amorphous Al2O3 with 7.2 F atoms/nm², C atom (bonded to H and 2 C; one of 5 alike) of intact adsorbed aniline, coverage 0.90 per nm²; PBEsol ΔSCF on r2SCAN+rVV10 geometries (remark: not checked against measurements; one small patch, and a learned potential made the glass; the surface is metastable, as it has a lower form; a bond of the surface opens); C 1s binding energy shift referenced to the C bonded to H and 2 C in gas-phase C6H5NH2, average of 5 such atoms: 0.92 eV
bilayer of GaSe-type GaInSe2 (Se-Ga-In-Se from the bottom) in AbbA BaaB stacking, sites lettered from the bottom, anions in capitals; rev-vdW-DF2 with spin-orbit coupling (remark: not checked against measurements); E_VBM − E_vac (top-side vacuum, k at 0.19 of Γ→K): -5.927 eV; layer 1 contribution to the VBM (layers counted from the bottom): 37 %; layer 2 contribution to the VBM (layers counted from the bottom): 63 %; E_CBM at Γ w.r.t. the vacuum above the top surface: -5.014 eV; fraction of the CBM probability density in layer 1 from the bottom: 61 %; fraction of the CBM probability density in layer 2 from the bottom: 39 %
activated complex in the gas-phase protolytic reaction between Ta(CH3O)Br4 and CH3OH that yields Ta(CH3O)2Br3 and HBr, singlet path; ωB97X-D3(BJ); bond-forming H···Br distance: 1.52 Å; BO_Mayer(H–Br) of the forming bond: 0.75
reaction of the SiCN model cluster Si(CH3)(NH2)2-NHSiH3 with OH⁻ and N(CH3)4⁺ in water that breaks the Si–N bond, 3 further explicit waters, etchant at 1 mol/L, its parts already together, associative path; ωB97M-V/SMD//B3LYP-D4 (remark: this method missed its lab check); relative Gibbs energy of the pre-reactive complex (25 °C, separated reactants as zero): 25.6 kJ mol⁻¹; Gibbs free energy of the first transition state (Si-O bond formation) relative to the separated reactants at 25 °C: 71.3 kJ mol⁻¹; Gibbs free energy change for forming the intermediate adduct from the separated reactants at 25 °C: 44.4 kJ mol⁻¹; free energy of the second transition state (Si–N bond breaking and hydrogen transfer) with respect to the isolated reactants at 25 °C: 69.5 kJ mol⁻¹; Gibbs energy ΔG of the post-reactive complex relative to the reactants at infinite separation (25 °C): -17.0 kJ mol⁻¹
shorted metal-ferroelectric-metal structure of Pca2_1 Hf0.5Zr0.5O2(111) with Ru(0001) as top and bottom electrodes, 6 cation planes thick, ordered alloy, hcp Ru strained to fit the film, single domain, polarization counted from cubic fluorite, with Ga in place of all the outermost cations and 1/2 O removed for each outermost cation at its top interface, polarized away from the top interface, at the interface that the polarization points toward; r2SCAN+rVV10 (remark: not checked against measurements); out-of-plane separation Δz between the film's outermost cations and the electrode's terminating plane: 2.82 Å; Δz_buckling (first electrode layer): 0.15 Å; total Bader charge in the interface-side half of the electrode slab: -0.65 e/nm²; average Bader charge per O atom in the film's outermost O layer: -1.27 e; Δz_max of the film's O beyond its outermost cations: 0.81 Å
CH3C(CH)O adsorbed on Co/Si-terminated CoSi2(110); rev-vdW-DF2 (remark: this method missed its lab check); E_f [CH4(g)/H2O(g)/H2(g) reference]: 2.07 eV
second transition state of aqueous Si-Si bond rupture by H2O in SiF3-SiH(SiH3)2, modelling silicon, 3 further explicit waters, in pure water, associative path; at this point: Si-O forms; ωB97M-V/SMD//B3LYP-D4; Wiberg bond order between the central Si and the leaving Si: 0.88; intrinsic atomic orbital partial charge on the central silicon atom: 1.65 e; IAO charge on the leaving Si: -0.06 e; bond order (Wiberg) of the nascent Si–O bond: 0.12
vacancy-compensated Er-doped Pca2₁ Hf0.5Zr0.5O2, Er on 6.25% of cation sites and vacancies on 1.56% of O sites, clamped to the polar phase's (001) plane at -2% biaxial strain, in its own lowest orientation, one quasi-random Hf15Zr15Er2O63 cell; HSE06 on r2SCAN+rVV10 geometries (remark: not checked against measurements; 4f levels left out); calculated band gap (counting any defect levels): 4.93 eV
single Cu adatom on the Zn(0001) surface; transition-state theory on r2SCAN+rVV10 (remark: this method missed its lab check on barriers; a lower route may have been missed; the prefactor is assumed, and may be tenfold off); exchange rate per path with a surface atom at 25 °C: 44000 s⁻¹; exchange rate per path with a surface atom at 100 °C: 1.5e+06 s⁻¹; exchange rate per path with a surface atom at 250 °C: 9e+07 s⁻¹; exchange rate per path with a surface atom at 400 °C: 8.5e+08 s⁻¹
F-covered Si(111) at 1.3 F atoms/nm², starting from the clean (2×2) reconstruction with adatoms and rest atoms, 1.53 nm² cell; r2SCAN+rVV10; mean Bader charge before modification of surface Si bonded to 1 F of the added atoms: 0.24 e; avg. Bader partial charge, surface Si carrying 1 added F, after modification: 0.91 e; average backbond length to Si before the modification for surface Si bound to 1 of the added F (intact backbonds only): 2.410 Å; mean Si–Si back-bond length after modification, intact back bonds of surface Si bonded to 1 added F: 2.428 Å
an extra B atom in amorphous Ni60Nb40, relaxed from the largest voids, mean over sites; RPBE on r2SCAN geometries (remark: the same calculation in r2SCAN missed its lab check; a learned potential made the glass; single hops understate the barrier to diffusion); activation energy of the lowest-barrier elementary jump: 0.94 eV
the reaction Si2Cl6* → SiCl2SiCl3* + Cl* on Ni/Si-terminated NiSi(111) precovered with 1.9 (Cp) per nm², 1.54 nm² cell; RPBE//rev-vdW-DF2; ETS − E(gas-phase reactant): 1.51 eV
zinc blende AlN with Zn on 8.33% of the cation sites and Ge on 8.33% of the cation sites, stress-free, one quasi-random Al40Zn4Ge4N48 cell; HSE06 on r2SCAN+rVV10 geometries (remark: not checked against measurements); ΔE vs. wurtzite (B4): 20.6 meV per formula unit
a free-standing (111) film of 6 cation layers cut from cubic (fluorite, Fm-3m) CeO2, 1×2 cell, bare, doped with 1 Hf for Ce per 102 Å² cell, dopants in the second cation layer; PBEsol on r2SCAN+rVV10 geometries (remark: the same calculation in r2SCAN+rVV10 missed its lab check); segregation energy from the film's middle (negative if favorable): -0.030 eV per Hf
reaction of adsorbed HCl with adsorbed O to give adsorbed OH and adsorbed Cl on the (0001) surface of Ti5Si3 terminated by both Si and Ti; optB88-vdW//rev-vdW-DF2 (remark: the same calculation in rev-vdW-DF2 missed its lab check; the program warned about an electronic state; an adsorbed atom has sunk below the surface); activation energy relative to the separately adsorbed reactants: 0.36 eV
amorphous In-Ga oxide (In:Ga = 1:2), O atom (neighbours Ga at 1.82 Å (which has 4 O), In at 2.21 Å (7 O), In at 2.22 Å (5 O); 2.97 Å from the defect) at an O vacancy (charge 0; the missing O was bonded to 1 In and 2 Ga; nearest metals In at 1.7 Å, Ga at 1.8 Å, Ga at 2.8 Å, Ga at 3.1 Å and In at 3.3 Å), 1 eV broadening, energy scale calibrated to ZnO's measured peak; r2SCAN with half a core hole (remark: not checked against measurements; a learned potential made the glass; includes a lasting rearrangement of the glass); oxygen K-edge photoabsorption cross section at peak 1 of 6: 0.99 Mb; σ_abs at O K-edge peak 2 of 6: 0.89 Mb; O K-edge absorption cross section at the 3rd of 6 peaks: 0.80 Mb; O K-edge XAS peak cross-section (peak 4 of 6): 0.94 Mb; O K-edge XAS peak cross-section (peak 5 of 6): 0.45 Mb; O K-edge XAS peak cross-section (peak 6 of 6): 0.44 Mb
amorphous Ga-Zn oxide (Ga:Zn = 2:1), Zn atom (bonded to 4 O; 3.66 Å from the defect) at an O vacancy holding one H (charge +1; as H on metal; the missing O was bonded to 2 Ga and 1 Zn; nearest metals Ga at 1.6 Å, Zn at 1.9 Å, Ga at 2.1 Å, Zn at 3.4 Å and Zn at 3.7 Å); HSE06 on r2SCAN geometries (remark: such values missed their lab check; a learned potential made the glass); electric quadrupole interaction constant C_Q(⁶⁷Zn): 30.3 MHz
amorphous In-Ga-Zn oxide (In:Ga:Zn = 3:2:1), O atom (bonded to 2 In and 2 Zn; 3.68 Å from the defect) at an O vacancy (charge +2; the missing O was bonded to 2 In, 1 Ga and 1 Zn; nearest metals Ga at 2.0 Å, In at 2.1 Å, Zn at 2.2 Å, In at 2.2 Å and In at 3.4 Å); r2SCAN meta-GGA (remark: not checked against measurements; a learned potential made the glass; without the cell's charged background, about 0.2 eV higher per unit of positive charge; with the core hole its sign may differ); initial-state chemical shift of the O 1s binding energy from its mean in the defect-free film: 0.28 eV; O 1s binding energy shift in the initial-state approximation, relative to the same atom without the defect: 0.23 eV
elementary step CH3CH2OH* → CH2CH2OH* + H* on EtCp-covered Ir(111) (1.9 EtCp nm⁻²), 1.61 nm² cell; optB88-vdW//rev-vdW-DF2 (remark: the same calculation in rev-vdW-DF2 missed its lab check on clean surfaces' barriers; it binds differently on the clean surface; the clean surface's cell may differ in width); transition-state destabilization relative to the clean surface, both energies referenced to the gas (positive = less stable): 0.29 eV
tetragonal HfSiO4 (space group I41/amd), complex formed by an Al-for-Si substitution and a N-for-O substitution (AlSi–NO), charge +1, spin 1/2, about C1 symmetry, nucleus: Si with 4 O at 1.60 to 1.75 Å, 2.55 Å from the atom with the most spin; HSE06 hybrid DFT (remark: this charge is never the stable one; the isotropic part lacks core polarization); smallest-magnitude principal value of the ²⁹Si hyperfine tensor: -21.5 MHz; intermediate-magnitude principal value of the ²⁹Si hyperfine tensor: -22.4 MHz; largest-magnitude principal value of the ²⁹Si hyperfine tensor: -31.4 MHz
fluorinated rutile SnO2(110) surface with F coverage of 9.3 nm⁻², ligand transfer F* + AlCl(CH3)2 → Cl* + AlF(CH3)2, which hands Cl to a top Sn atom (originally bonded to 5 O and 1 F), 1.29 nm² cell; r2SCAN+rVV10 (remark: other bonds change too; sensitive to the slab's thickness); ZPE correction to the reaction energy (separated reactants → separated products): 0.00 eV
the reaction Si3H8* → SiH3SiHSiH3* + H* on Si-terminated IrSi(011) (axes b < a < c) precovered with 5.1 F per nm², 1.57 nm² cell; harmonic transition-state theory on optB88-vdW//rev-vdW-DF2 (remark: the same calculation in rev-vdW-DF2 missed its lab check on clean surfaces' barriers; any barrier to entering the layer is left out; the saddle is mainly another motion than the bond's breaking); log10(sr) at 300 °C, with sr the reactive sticking coefficient without blocking by the layer: 0.0
carbon diffusion along the CSL heterointerface of Cu(111) and Ru(0001), matched at 13:12 surface cells, rotated by 16.1°, Ru strained by -2.7% and -2.7%; RPBE (remark: the same calculation in r2SCAN missed its lab check; an idealized interface); excess energy of C on an interstitial site over the most favorable C configuration there: 0.00 eV
hexagonal Ti (space group P63/mmc), close-packed step edges (alternating A/B) on the (0001) face, unreconstructed, one layer high, from the vicinal (0 1 -1 11) surface with terraces 13.8 Å wide, mean of two alternating steps; RPBE on rescaled PBEsol geometries (remark: such dipoles came out smaller than the few measured ones); dipole moment per step-edge period μ_step (positive for a work function decrease): 0.392 D